rVV10 run on monoclinic C12H8AgN5Se3 (space group C2) finished: calculated VBM–CBM gap = 0.33 eV